compound & space group & system & theory & remark & result \\
\hline
baddeleyite-type HfO$_2$ & - & nearest-neighbor In$_{\mathrm{Hf}}$–H$_{\mathrm{i}}$ pair, charge -1, spin 1/2, about C1 symmetry, nucleus: Hf with 7 O at 2.07 to 2.25 Å, 3.2 Å from the atom with the most spin & HSE06 hybrid DFT & hardly checked against measurements for such a metal; this charge is never the stable one; the orbital term is left out, and may be large; the isotropic part lacks core polarization & isotropic hyperfine coupling constant of ¹⁷⁷Hf -18.3 MHz; ¹⁷⁷Hf anisotropic hyperfine parameter b (A∥ = a + 2b) 5.76 MHz \\
C & Fd-3m & Be on C's site next to N on C's site, charge +1, spin 1, about C3v symmetry, nucleus: C with 4 C at 1.53 to 1.55 Å, 2.42 Å from the atom with the most spin, mean of 3 alike & HSE06 hybrid DFT & - & A$_{iso}$(¹³C) 5.90 MHz; axial component b of the carbon-13 hyperfine tensor (A∥ = a + 2b) 2.22 MHz; net spin within the atom's Voronoi cell 0.030 electrons; PAW-sphere s spin population of the atom 0.002 electrons; p contribution to the site's PAW-sphere spin magnetisation 0.023 electrons \\
aqueous oxidation of the Si-Si bond of Si(OH)-Si at a corner of a ten-atom cage cut from silicon and capped with H, as on a (111) face (a cluster model of silicon) by H2SO5 & - & 3 further explicit waters, etchant at 1 mol/L, its parts already together, multistep oxidation & ωB97M-V/SMD//B3LYP-D4 & this method missed its lab check & electronic complexation energy (reactant complex minus separated reactants) -43.4 kJ/mol; electronic energy ΔE of transition state 1 (2 hydrogen transfers and Si–O bond formation) referenced to the free reactants 29.6 kJ/mol; ΔE$_{elec}$ of the intermediate (adduct) vs. separated reactants 27.5 kJ/mol; electronic energy of the second transition state relative to the separated reactants (Si-O forms, Si-Si breaks, O-O breaks and 2 H transfers) 44.1 kJ/mol; electronic energy ΔE of the product complex referenced to the free reactants -556.1 kJ/mol \\
gallium nitride GaN & - & nearest-neighbor B$_{\mathrm{Ga}}$–Mn$_{\mathrm{Ga}}$ pair, charge +2, spin 1, about Cs symmetry, nucleus: Ga with 4 N at 1.93 to 2.01 Å, 3.18 Å from the atom with the most spin, mean of 2 alike & PBEsol on HSE06 geometries & the isotropic part lacks core polarization & isotropic hyperfine parameter a(⁶⁹Ga) 30.8 MHz; anisotropic part (A∥ − a$_{iso}$)/2 of the ⁶⁹Ga hyperfine interaction 2.75 MHz \\